Pb2Cd2S3Te (P1, triclinic) by r2SCAN meta-GGA -> lattice parameter a 4.111 Å, b-axis length 7.109 Å, c lattice constant 7.432 Å
chalcopyrite MgGeAs2 by r2SCAN meta-GGA -> lattice parameter a 5.962 Å, c lattice constant 11.10 Å